With r²SCAN, we obtain for monoclinic Sr8Sn2Ge (C2/m, No. 12) a states at the Fermi level of 0.35 per eV per atom.